First-principles data

## tetragonal Pb1 Se1 Sn1 Te1 [#123], (001) in-plane biaxial strain of +3.6%
PBE results
lattice parameter a: 4.643 Å
unit cell dimension c: 6.268 Å
ρ: 6.543 g/cm^3
mean distance to the closest neighbouring atom: 3.134 Å
minimum first-shell coordination distance d_min of Sn: 3.134 Å
distance from tin to the furthest atom in its first coordination sphere: 3.283 Å

## orthorhombic ordered Ta0.4Nb0.6C [#71], +0.75% uniaxial deformation along [100]
r2SCAN results
lattice parameter a: 3.186 Å
b-axis length: 4.477 Å
unit cell dimension c: 15.78 Å
ρ: 10.34 g/cm^3
mean distance to the closest neighbouring atom: 2.234 Å
minimum first-shell coordination distance d_min of Ta: 2.226 Å